| formula | space group | case | method | PBE0 gap (14% EXX) [eV] |
|---|---|---|---|---|
| Ti2Lu2O5Se2 | I4/mmm, no. 139 | share: 14 | PBE0 with 14% exact exchange | 1.17 |